With HSEsol, we obtain for the (11-20) surface of Ni1 Ru1 in P3m1, trigonal (6.6 Å thin film) a density of states within about 0.2 eV of the Fermi level of 0.866 states/eV per atom.
With HSE06, we obtain for a Sn substitutional on Bi (Sn_Bi) in Bi1 Cs1 Na1 Tl1 in R3m, rhombohedral (sublattice concentration 1/8) a calculated widest gap near the Fermi level of 0.227 eV, a calculated gap between filled and empty levels of 0.000 eV, a net spin moment of the cell of 1 μB and a largest spin moment on one atom of 0.287 μB.
Calculations on La3 Ni1 Pt2 Sn3 in P-62m, hexagonal with r²SCAN+rVV10 yield a formation energy of -1.03 eV per atom.
With rVV10, we obtain for a Cl substitutional on S (Cl_S) (site 7 of 10) in Mo1 Nb1 S10 Ta3 in Cm, monoclinic (sublattice concentration 1/30) (remark: doubtful: the average over energy may be far from the value at the Fermi level itself, and can even change the other way) a density of states within about 0.4 eV of the Fermi level of 0.540 states/eV per atom.